Calculated properties

As substituting for Ge in cubic antiperovskite Ca3GeO [Pm-3m] (1 in 8) was studied in r2SCAN (remark: doubtful), where its substitution energy equals -0.77 eV. The (11-20) surface of Cs2Y2S3Te [P3m1] (10.3 Å film) was studied in r2SCAN, where its ionization potential equals 3.79 eV. Within LDA, the (100) surface of Rb2NiH4 [I4/mmm] (14.6 Å film) (remark: doubtful: it includes the strain energy of another functional's geometry) is found to have a surface energy per unit area of 0.27 J/m^2. A neutral Ta vacancy (next to 5 Ge, 8 Ta and 2 V) in Ta9VGe6 [Amm2] (32-atom cell) was studied in r2SCAN, where its average outward breathing displacement of the defect's nearest neighbours equals 0.023 angstrom and its largest host-atom relaxation distance equals 0.352 angstrom. Within HSE06, Bi substituting for Mg (site 1 of 2) in MgCdTe2 [R3m] (1 in 8) is found to have a calculated maximum bandgap in the neighbourhood of the Fermi energy of 0.904 eV, a calculated electronic gap between occupied and empty levels of 0.904 eV, a M_tot per cell of 1 μB and a highest spin magnetic moment among all atomic sites of 0.373 μB. A (001) surface slab of AlCu2 (about 8 Å thick ({0001} on the underlying hexagonal axes), with Sn for the outermost Al) was studied in HSE06, where its density of states within about 0.2 eV of the Fermi energy equals 0.279 states/eV per atom. Within r2SCAN, a neutral H interstitial in NiSn2 [Fm-3m] (24-atom cell, Sn-rich) is found to have a formation energy of 1.09 eV. Within SCAN+rVV10, antimony replacing tellurium (next to 2 Cd and 2 Mg) in ordered Mg0.75Cd0.25Te [P-4m2, no. 115] (1 in 16) (remark: doubtful) is found to have a M_tot per cell of 0.334 μB and a highest spin magnetic moment among all atomic sites of 0.081 μB. Within PET-MAD-S 1.6 (machine-learned potential), V3C [Cmcm, no. 63] is found to have a lowest q = 0 optical phonon frequency ν_opt (minus sign if imaginary) of 174.5 1/cm. Within r2SCAN, Al2GeS(110) [I-42d, no. 122] (7.9 Å film) is found to have an ionization potential of 5.12 eV. Within HISS, a neutral beryllium monovacancy (12-fold site) in Ta2Be17 [R-3m, no. 166] (38-atom cell) is found to have a density of states within about 0.4 eV of the Fermi energy of 0.151 states/eV per atom. MoW6(100) [I4/mmm, no. 139] (7.9 Å film) was studied in HSE06, where its calculated band gap equals 0.00 eV.